Calculated properties

r2SCAN+rVV10 gives a surface Al atom (bonded to 3 O, and to Cl of the adsorbate; 0.3 Å above the adsorbate-free surface's top heavy atom; one of 3 alike) beside intact adsorbed InCl3 on pristine (0001) facet of α-phase Al2O3 (surface concentration Γ = 0.73 nm⁻²) a d_min(Al–O) of 1.69 angstrom, a d_max(Al–O) of 1.78 angstrom and a substrate–adsorbate bond distance d(Al–Cl) of 2.30 angstrom.
rev-vdW-DF2//r2SCAN+rVV10 gives the reaction HF(g) → HF(surface, split or whole) on (001) face of fluorinated anatase TiO2 with terminal F at 4.7 nm⁻² and a HF coverage of 4.7 nm⁻² (simulation cell with a 1.28 nm² cross-section parallel to the surface) (remark: not checked against measurements; a rebuilt layer, which a real surface needn't reach) a mean ΔE_rxn from zero up to this coverage of -1.09 eV and a ΔE_r averaged over the coverage interval starting at 3.1 nm⁻² and ending at this coverage of -1.06 eV.
r2SCAN+rVV10 predicts that the etch step (*C)2SiF2 + HF(g) + H2O(g) → (*C)SiF3 + *CH + H2O(g) (HF breaking the Si-C back bond, with H2O as the proton's relay; once the site has reacted with 1 HF) on 4H-SiC(0001) with a single hydrogen atom chemisorbed on each first-layer Si atom (computational cell spanning 0.98 nm² in the surface plane) (remark: on the hexagonally stacked one of this polytype's two terraces; other bonds change too) has a slab HOMO energy vs. vacuum after reaction, with any gas-phase product removed of -6.45 eV, an E_LUMO − E_vac of the slab (after the step, any gaseous product desorbed) of -3.62 eV and a Δμ per cell along the outward normal (final minus initial surface, any gaseous product removed) of -0.04 e Å.
DFT (r2SCAN) gives an In atom (bonded to 6 O; 3.75 Å from the defect) at an O vacancy (charge +2; the missing O was bonded to 2 In and 1 Ga; nearest metals Ga at 2.0 Å, In at 2.2 Å, In at 2.5 Å, Ga at 3.3 Å and Zn at 3.6 Å) in amorphous phase of In-Ga-Zn-O with 2:1:2 cation stoichiometry (remark: not checked against measurements; a learned potential made the glass; includes a lasting rearrangement of the glass; without the cell's charged background, about 0.2 eV higher per unit of positive charge; with the core hole its sign may differ) an In 1s binding energy shift in the initial-state approximation, relative to the In mean in the pristine film of 0.00 eV and an In 1s binding energy shift without final-state effects, relative to the same atom in the absence of the defect of 0.16 eV.
rev-vdW-DF2 gives the reaction Ru(CH2CHCHCH2)(PhEt)* → Ru(CH2CHCHCH)(PhEt)* + H* on Ru(0001) precovered with 7.5 NH per nm² (1.59 nm² cell, PhEt: ethylbenzene) (remark: this method missed its lab check on clean surfaces' barriers; an adsorbate's ring lies on the surface, and has nearly left its metal; the layer has a lower arrangement that the search missed; the barrier may be far too high, as the path may not begin at the reactant's lowest pose) an intrinsic activation energy of the surface step, from the adsorbed reactant of 1.17 eV.
rev-vdW-DF2 predicts that adsorbed Br atom on the Si-terminated (10-12) surface of NbSi2 carrying 15.6 preadsorbed Si per nm² (1.53 nm² of surface per periodic cell) (remark: this method missed its lab check on clean surfaces; the surface itself rearranges; the layer rearranges into a lower form than its reference; an adsorbed state may be short-lived; the layer has a lower arrangement that the search missed; the layer is metastable) has an adsorbate binding energy (negative = attractive) of -3.24 eV and a ΔΔE_ads vs. clean surface (positive = weaker binding) of 0.02 eV.
PBEsol on r2SCAN geometries gives In hopping between interstitial positions in V2AlC (space group P63/mmc, hexagonal) (remark: not checked against measurements) an E_m in the (001) plane of 0.94 eV, an upper bound on the 3D migration barrier of 8.51 eV, a formation energy of the highest transition state for In migration, referenced to bulk In of 5.26 eV, an energy cost of the true interstitial over the most stable form, where it replaces a host atom on its site of 0.91 eV and a migration barrier for purely interstitial diffusion, without occupying a host lattice site of 7.78 eV.
LDA on r2SCAN+rVV10 geometries predicts that an M-phase (P21/c) ZrO2 (001) film with 6 layers of metal ions and vacuum on both sides (after adsorption of 3 H2O per 27 Å² on each of the two surfaces) (remark: not checked against measurements; sensitive to the arrangement of H) has a magnitude of the vacuum potential step across the slab of 0.00 eV.
TASK predicts that oxygen interstitial near the heterointerface of an amorphous HfO2 film on amorphous InGaZn4O7 (host a-InGaZn4O7, depth from interface 2: 1.0 Å, bonded neighbors: 2 O at q = +2, 2 Hf and 1 Zn at q = -2) (remark: one site in one model; one charge is only metastable; the glass itself may hold the carrier; the defect moves or rebonds away from this site; the same calculation in HSE06 missed its lab check) has an ε(+1/0) − E_VBM, a-InGaZn4O7 of -0.06 eV.
PBEsol on HSE06 geometries predicts that Hf on Si's site next to Hf on Si's site in β-Si3N4 (space group P63/m) (charge -1, spin 1/2, about C1 symmetry, nucleus: Si with 4 N at 1.67 to 1.77 Å, 3.07 Å from the atom with the most spin) has a Voronoi spin population of the atom of 0.009 electrons.
HSE06 ΔSCF on r2SCAN+rVV10 geometries predicts that a surface O atom (bonded to Hf, and to W of the adsorbate; 1.1 Å below the adsorbate-free surface's top heavy atom) beside intact adsorbed WCl6 on amorphous HfO2 with 6.7 OH per nm² (coverage 0.84 per nm²) (remark: its lab check passed, but had no case like this; one small patch, and a learned potential made the glass; at best metastable, as a reacted form is lower; a bond of the surface opens) has a binding energy E_b of the oxygen 1s level with respect to the vacuum level of the surface without adsorbates (calibrated to one measured line) of 535.53 eV and an oxygen 1s core-electron binding energy shift (ΔCEBE) from the same level in the substrate of 1.18 eV.
DFT (r2SCAN) gives a single S atom inserted into amorphous WN (in one simulation cell, at the energetically most favorable site, 2.33, 2.39, 2.46 and 2.68 Å from neighboring W atoms) (remark: a most stable site has a host atom moved to another place, and a lower one may have been missed; a learned potential made the glass) a lowest of the three S vibrational frequencies with host atoms fixed of 278 cm-1, a rigid-host ν_vib(S) for the middle of the three modes of 356 cm-1 and a S vibrational frequency (frozen host, highest of three modes) of 394 cm-1.
r2SCAN+rVV10 predicts that a 3-atom Mg cluster on Si(100)-(2×1), with one H on each dimer atom (unreacted with the surface) (remark: this method missed its lab check) has an E(heaped or upright) − E(flat-lying) of 0.00 eV.
r2SCAN with a full core hole gives an O atom (neighbours Ga at 1.83 Å (which has 4 O), Zn at 1.92 Å (3 O), Zn at 2.04 Å (4 O)) in amorphous InGaZnO4 of low density (5.24 g/cm³) (defect-free, quenched sample 6, 1 eV broadening, energy scale calibrated to ZnO's measured peak) (remark: such values missed their lab check; a learned potential made the glass) a leading-edge position of the O K-edge XAS at σ_abs = 0.25 Mb of 532.03 eV, an absorption-weighted mean photon energy ⟨E⟩ at the O K edge from 528 to 548 eV of 538.73 eV, an energy of the 1st of 3 peaks in the oxygen K-edge X-ray absorption spectrum of 534.1 eV, an E_peak (O K-edge XAS, 2nd of 3 peaks) of 542.3 eV and a position of the 3rd of 3 oxygen K-edge X-ray absorption peaks of 545.7 eV.
PBEsol on r2SCAN+rVV10 geometries predicts that an M-phase (P21/c) ZrO2 (-111) film with 6 layers of metal ions and vacuum on both sides (each face with 2 H2O taken up, 2 La-for-Zr substitution plus 1 O vacancy per 44 Å² cell, dopants in the slab center) (remark: not checked against measurements) has a ΔE_sol(La) (hex. La2O3 in, monoclinic ZrO2 out) of 0.788 eV per La.
ωB97M-V//r2SCAN+rVV10 gives the reaction Zr* + 4 F* + CH3OH(g) → Zr vacancy + ZrF3(OCH3)(g) + HF(g) at a top Zr atom (originally bonded to 6 F; already out on the surface, 6.4 Å from its lattice site) on fluorinated monoclinic ZrO2(-111), with 18.0 F per nm² (in a rebuilt form of the surface, 1.33 nm² cell) (remark: r2SCAN+rVV10 missed its lab check on which materials etch; the surface has many rebuilt forms, and lower ones may exist; the surface is metastable, as it has a lower form) an overall reaction energy per removed atom of 2.89 eV.
HISS gives interstitial H near the interface of Al2O3 on cation-terminated In0.5Ga0.5As(001) (0.1 Å into the amorphous Al2O3 from interface 1, the upper cation-terminated (001) face of In0.5Ga0.5As against Al2O3, bonded to 1 O at charge +1, bonded to 1 O at charge -1) (remark: one site in one model; the H stays a proton, with its electrons on the stack's own atoms; its depth differs with its charge; the same calculation in HSE06 missed its lab check) an effective Hubbard correlation energy U of the defect at charge 0 of -0.51 eV.
DFT (r2SCAN) predicts that NiAl (space group Pm-3m, cubic) (relaxed [100] tensile loading at a fixed hydrostatic pressure of −2 GPa, stress and strain measured from equilibrium at that pressure) has a lateral strain normal to both the tensile axis and [010] at 1% elongation of -0.4 %, a lateral strain normal to both the tensile axis and [010] at 2.5% elongation of -1.0 %, a lateral strain normal to both the tensile axis and [010] at 5% elongation of -1.9 %, a lateral strain normal to both the tensile axis and [010] at 7.5% elongation of -2.8 %, a lateral strain normal to both the tensile axis and [010] at 10% elongation of -3.7 % and a lateral strain normal to both the tensile axis and [010] at 12.5% elongation of -4.6 %.
r2SCAN+rVV10 gives the reaction Ca-O + HF → Ca-F + H-O of one molecule with one Ca-O bond in amorphous CaMgSi2O6 (at one 2.36 Å bond picked as typical, with the attacked Ca bonded to 6 O, and the leaving O to 1 Si, 1 Mg and 1 Ca at angles of 104° and 129° to the bond, with the molecule beside it, before it reacts) (remark: a learned potential made the glass; other bonds change too) a distance between the attacked Ca and the leaving O of 2.37 angstrom, a Ca–F distance (attacked atom to the molecule's F) of 2.54 angstrom, a separation of the migrating hydrogen from the molecule-derived fluorine of 1.06 angstrom and a distance between the leaving O and the transferred H of 4.02 angstrom.
HSE06 on r2SCAN geometries gives the O atom (of those within 4 Å) whose 1s level changes most at interstitial H (charge -1) in amorphous phase of In-Ga-Zn-O with 2:1:1 cation stoichiometry (remark: such values missed their lab check; a learned potential made the glass; some sites aren't minima in HSE06; some sites include a lasting rearrangement of the glass; most sites probably have a lower form) a site-averaged ¹⁷O quadrupolar coupling magnitude abs(C_Q) over 4 sites bonded to 1 In, 1 Ga and 1 Zn of 4.73 MHz.
transition-state theory with Eckart tunneling on CCSD(T)//ωB97X-D3(BJ) gives the gas-phase reaction ZrCl2I2 + HI → ZrClI3 + HCl (remark: the same calculation in ωB97M-V missed its lab check on rates; its basis overbinds saddles with such heavy atoms, so the barrier is probably too low) a decadic logarithm of the reaction rate constant in cm³ per molecule per second at 100 °C in the high-pressure limit of -18.5, a decadic logarithm of the reaction rate constant in cm³ per molecule per second at 200 °C in the high-pressure limit of -17.5, a decadic logarithm of the reaction rate constant in cm³ per molecule per second at 300 °C in the high-pressure limit of -16.7 and a decadic logarithm of the reaction rate constant in cm³ per molecule per second at 400 °C in the high-pressure limit of -16.2.
DFT (r2SCAN) gives Rh substituting for Al in InAl3As4 (space group P-43m, cubic) (chemically ordered alloy) (remark: this charge state isn't settled) a distance between Rh and its nearest neighbor As in the 0 charge state of 2.41 angstrom, a displacement of Rh from the lattice site in charge state 0 of 0.12 angstrom, a distance between Rh and its nearest neighbor As in the -1 charge state of 2.46 angstrom and a displacement of Rh from the lattice site in charge state -1 of 0.01 angstrom.
TASK on r2SCAN geometries gives R3m-structured InGaZnO4 with 4.9×10²⁰ Ta atoms per cubic centimeter in place of 4% of its Ga atoms (Ga and Zn ordered into separate layers, periodic impurities in the neutral charge state, lattice vectors from r2SCAN before doping, SOC off) (remark: not checked against measurements) a folding-corrected band slope dE/dk at the Fermi surface relative to the undoped band's of 1, a Bloch character of the unfolded band at the Fermi energy of 98 %, a Ta character of the band at the Fermi surface of 0.6 % and a wavefunction weight of the undoped band on the replaced atom at k_F of 0.7 %.
hybrid DFT (HSE06) predicts that interstitial O near the SiO2/4H-SiC interfaces on both polar faces (C-face (000-1) 4H-SiC/a-SiO2 interface 2, 3.9 Å on the SiO2 side, bonded to 2 Si in the 0 state and to 2 Si in the -2 state) (remark: one site in one model; includes a wider rearrangement of the stack; its rebonding leaves an atom further out short of a bond; the defect moves or rebonds away from this site; not converged with the cell's size; its depth differs with its charge; this method missed its lab check) has a defect level (-1/-2) above E_V of 4H-SiC of 0.47 eV, a -1/-2 defect level measured down from the conduction-band bottom of 4H-SiC of 2.67 eV, an ε(-1/-2) − E_VBM, a-SiO2 of 2.61 eV and an energy from the -1/-2 transition level up to the amorphous SiO2 CBM of 4.86 eV.